B2 CdO was studied in r²SCAN-L, where its near-Fermi-level density of states (DOS, window half-width ≈ 0.2 eV) equals 0.359 states/eV per atom and its average Fermi velocity equals 1.394 10⁵ m/s.